First-principles data

Task: estimate the r2SCAN on HSE06 geometries result for cobalt replacing titanium in tetragonal strontium titanate (I4/mcm, tetragonal) (charge -1, spin 2, about C1 symmetry, nucleus: Ti with 6 O at 1.84 to 2.04 Å, 3.87 Å from the atom with the most spin, mean of 3 alike) (remark: not checked against measurements; the ground state is unsure; some of the distortion may be the host's own).
Answer: quadrupole coupling eQVzz/h of ⁴⁷Ti -10.4 MHz

Task: estimate the PBEsol on HSE06 geometries result for a pair made of titanium replacing hafnium and silicon replacing hafnium in polar orthorhombic hafnium oxide (Pca21, orthorhombic) (charge +1, spin 1/2, about C1 symmetry, nucleus: Ti with 6 O at 1.84 to 2.24 Å, part of the defect, 5.13 Å from the atom with the most spin) (remark: not checked against measurements; a lower, rearranged state exists; the electron may be partly the host's own).
Answer: quadrupole coupling eQVzz/h of ⁴⁷Ti 23.6 MHz

Task: estimate the r2SCAN on HSE06 geometries result for a pair made of titanium replacing zirconium and lanthanum replacing zirconium in m-zirconia (charge 0, spin 1/2, about C1 symmetry, nucleus: Ti with 6 O at 1.85 to 2.14 Å, part of the defect, 2.89 Å from the atom with the most spin) (remark: not checked against measurements; a lower, rearranged state exists).
Answer: quadrupole coupling eQVzz/h of ⁴⁷Ti -17.4 MHz

Q: What does PBEsol on HSE06 geometries give for Mg on In's site next to Ti on In's site in bixbyite In2O3 (Ia-3) (charge +1, spin 1/2, on the In site with 6 O at a mean 2.18 Å and the In site with 6 O at a mean 2.19 Å, about C1 symmetry, nucleus: Ti with 6 O at 1.93 to 2.06 Å, part of the defect, 1.93 Å from the atom with the most spin) (remark: not checked against measurements; a lower, rearranged state exists)?
A: The quadrupole coupling eQVzz/h of ⁴⁷Ti is -16.0 MHz.

Q: What does HSE06 give for O on C's site next to Ti on Si's site in 4H-SiC (P63mc) (4H polytype, charge -1, spin 1/2, on the hexagonal site of C and the quasi-cubic site of Si, about Cs symmetry, nucleus: Ti with 1 O at 2.04 Å, 3 C at 2.07 to 2.30 Å and 1 Si at 2.61 Å, part of the defect and with the most spin) (remark: not checked against measurements)?
A: The quadrupole coupling eQVzz/h of ⁴⁷Ti is -25.7 MHz and the field-gradient asymmetry η is 0.69.

Q: What does r2SCAN on HSE06 geometries give for chromium replacing titanium in rutile titanium dioxide (P42/mnm, tetragonal) (charge 0, spin 1, about C2 symmetry, nucleus: Ti with 6 O at 1.90 to 2.01 Å, 2.93 Å from the atom with the most spin, mean of 2 alike) (remark: not checked against measurements)?
A: The quadrupole coupling eQVzz/h of ⁴⁷Ti is -19.7 MHz.

Task: estimate the HSE06 result for a pair made of titanium replacing hafnium and phosphorus replacing silicon in zircon-type hafnium silicate (charge -2, spin 1/2, about C1 symmetry, nucleus: Ti with 7 O at 2.05 to 2.55 Å, part of the defect and with the most spin) (remark: not checked against measurements).
Answer: quadrupole coupling eQVzz/h of ⁴⁷Ti -42.3 MHz and field-gradient asymmetry η 0.71